Computed values

When cubic SrCl2(111) deposited on trigonal Er2O2Se(0001) is calculated with r2SCAN+rVV10 with HSE06 band edges (remark: 4f levels left out), the valence offset (film less substrate) is -3.14 eV and the conduction offset (film less substrate) is 0.535 eV.
When Mo0.5W0.5Te2/WS2 bilayer is calculated with HSE06 with r2SCAN's spin-orbit shift, the calculated lower sheet's gap is 2.04 eV and the calculated upper sheet's gap is 1.29 eV.
When CaGeN2 [No. 122] is calculated with r2SCAN meta-GGA, the shear modulus is 55 GPa and the Young's modulus is 144 GPa.
We ran r2SCAN+rVV10 on body-centered cubic W(110) grown on cubic BAs(111)A, coincidence cell 4 and found that its shortest distance across is 2.17 Å and its interface dipole is 1.25 eV.
We ran r2SCAN+rVV10 on NbN [No. 187] (partner: Zn(0001)) and found that its work of adhesion to Zn(0001) by r2SCAN+rVV10 is 2.57 J/m², its wetting ratio with Zn(0001) by r2SCAN+rVV10 is 2.16 and its energy of the interface with Zn(0001) by r2SCAN+rVV10 is 1.71 J/m².
When a hexagonal Nb2GaC(0001)/hexagonal AlN(0001)A stack is calculated with r2SCAN+rVV10 with HSE06 band edges (remark: this method failed a lab check: a barrier's change between two metals on one substrate), the electron barrier is 2.52 eV and the hole barrier is 3.12 eV.
When cubic MnO(100) deposited on TiO2(100) [P4_2/mnm], coincidence cell 2 is calculated with r2SCAN+rVV10 with HSE06 band edges, the valence offset (film less substrate) is 1.55 eV and the conduction offset (film less substrate) is 1.18 eV.
When the GaAsSb (37.5% Sb)/InGaAs (37.5% In) interface, coherently strained to (001)-oriented In0.375Al0.625As is calculated with HSE06+SOC, the electron barrier from the first layer into the second is -0.365 eV, the hole barrier from the first layer into the second is 0.325 eV, the calculated first layer's gap is 0.766 eV and the calculated second layer's gap is 0.726 eV.
We ran r2SCAN+rVV10 on cubic LaPd3(100) grown on cubic NaBr(100) and found that its shortest distance across is 3.10 Å and its interface dipole is 0.176 eV.
We ran HSE06 hybrid DFT on calcium-ferrite-type CaCo2O4 and found that its calculated band gap is 3.55 eV.
When Fe5Co4Al [No. 123] is calculated with r2SCAN meta-GGA, the net moment is 2.00 μB/atom.
We ran r2SCAN+rVV10 on orthorhombic Pt2Ge3(100) grown on tetragonal NbO2(100) (remark: this method failed a lab check: work of separation) and found that its work of separation is 1.14 J/m².
When the interface between La(001) and YF3(010) is calculated with r2SCAN+rVV10 with HSE06 band edges, the electron barrier is 2.22 eV.
We ran r2SCAN+rVV10 with HSE06 band edges on Cmcm Ta3N5(001) on Pm-3m LaAlO3(110) and found that its valence offset (film less substrate) is 2.11 eV and its conduction offset (film less substrate) is -0.521 eV.
We ran r2SCAN meta-GGA on SnTi on amorphous Al2O3 (remark: a learned potential made the glass) and found that its work function of the parted electrode is 4.18 eV and its unrelaxed work of separation is 0.758 J/m².
When cubic Ir(111) grown on monoclinic HgCdO2(100) is calculated with r2SCAN+rVV10, the shortest distance across is 2.08 Å and the interface dipole is 0.784 eV.
When a cubic ScPd3(100)/cubic GaN(100) stack, coincidence cell 2 is calculated with r2SCAN+rVV10 with HSE06 band edges (remark: this method failed a lab check: a barrier's change between two metals on one substrate), the electron barrier is 1.16 eV and the hole barrier is 1.84 eV.
When WTe3O12 [No. 2] is calculated with r2SCAN+rVV10, the energy of formation is -1.33 eV/atom.
We ran r2SCAN+rVV10 on trirutile MgSb2O6(001) grown on trirutile-type Bi2MgO6(100) and found that its work of separation is 2.26 J/m², its shortest distance across is 1.95 Å and its interface dipole is 0.750 eV.
We ran r2SCAN+rVV10 with HSE06 band edges on GaTe monolayer in contact with Mo(110) (remark: this method failed a lab check: a barrier's change between two contacts, against spectra) and found that its electron barrier is 0.660 eV and its hole barrier is 1.46 eV.
When cubic RhSi(100) grown on tetragonal SnO2(100), coincidence cell 3 is calculated with r2SCAN+rVV10 (remark: this method failed a lab check: work of separation), the work of separation is 1.65 J/m².
When tetragonal AlInP2(112) [zincblende (110)] grown on cubic MnS(100) is calculated with r2SCAN+rVV10, the work of separation is 0.416 J/m², the shortest distance across is 2.41 Å and the interface dipole is 0.401 eV.
When a cubic NbC(100)/cubic KCl(100) stack is calculated with r2SCAN+rVV10 with HSE06 band edges (remark: this method failed a lab check: a barrier's change between two metals on one substrate), the electron barrier is 1.69 eV and the hole barrier is 4.90 eV.
When PtTe2 monolayer in contact with Co(10-10) is calculated with r2SCAN+rVV10 with HSE06 band edges (remark: this method failed a lab check: a barrier's change between two contacts, against spectra), the electron barrier is 0.928 eV and the hole barrier is -0.277 eV.
We ran r2SCAN+rVV10 with HSE06 band edges on orthorhombic GeS(100) deposited on SiC(110) [F-43m] and found that its valence offset (film less substrate) is 0.702 eV and its conduction offset (film less substrate) is 0.166 eV.
We ran r2SCAN+rVV10 on Fm-3m BaS(100) on P213 FeSi(100), fit 3 and found that its work of separation is 0.907 J/m², its shortest distance across is 2.41 Å and its interface dipole is -2.06 eV.
When the NiSb/BeTe(110) metal-semiconductor junction is calculated with r2SCAN with HSE06 band edges (remark: this method failed a lab check: a barrier's change between two contacts on one III–V crystal; this method failed a lab check: a barrier's change between two nitrides or other such compounds on Si or Ge), the electron barrier is 1.76 eV and the hole barrier is 0.653 eV.
When bct In(001) grown on tetragonal ZnF2(100) is calculated with r2SCAN+rVV10, the shortest distance across is 2.45 Å and the interface dipole is -0.900 eV.
When CuAl2-type FeSn2(110) grown on trigonal SrSb2O6(11-20) is calculated with r2SCAN+rVV10, the shortest distance across is 1.95 Å and the interface dipole is -0.596 eV.
We ran r2SCAN+rVV10 with HSE06 band edges on monolayer GeS on VS2 (remark: this method failed a lab check: a barrier's change between two contacts, against spectra) and found that its electron barrier is 2.09 eV and its hole barrier is 0.314 eV.
We ran r2SCAN+rVV10 on Fm-3m ZrN(100) on Fm-3m BaSe(100) (remark: this method failed a lab check: work of separation) and found that its work of separation is 0.650 J/m².
We ran r2SCAN meta-GGA on Ti4Mn3Fe5 [No. 187] and found that its shear modulus is 82 GPa and its Young's modulus is 200 GPa.